Formula  System  Method  Largest C–Mn–Si bond angle [°]
gaseous Mn(SiH3)(CO)5  name: pentacarbonyl(silyl)manganese  ωB97X-D3(BJ)  179